DFT results

r2SCAN predicts that the Si_Y defect in bixbyite yttrium sesquioxide (charge +1, on the Y site with 6 O at 2.25 to 2.33 Å) (remark: such values missed their lab check, which had only other elements) has an initial-state shift in Y 3d core-electron binding energy (ΔCEBE) from its perfect-crystal value, for a single atom 3.5 Å from the defect center of 0.12 eV, an initial-state shift in Y 3d core-electron binding energy (ΔCEBE) from its perfect-crystal value, for a single atom 3.6 Å from the defect center of 0.12 eV, an initial-state ΔE_B(Y 3d) w.r.t. perfect crystal (avg. of 2 atoms at r = 3.7 Å from defect center, lower-valued of 2 site types at this r) of 0.24 eV, a mean Y 3d BE shift vs. defect-free bulk in the initial-state approximation (4 atoms 3.7 Å from the defect centre, higher-valued of 2 groups at this distance) of 0.41 eV, a mean initial-state Y 3d binding energy shift of 2 atoms at 3.8 Å from the defect centre, relative to the pristine crystal of 0.42 eV and a mean initial-state Y 3d binding energy shift of 2 atoms at 4.0 Å from the defect centre, relative to the pristine crystal of 0.66 eV.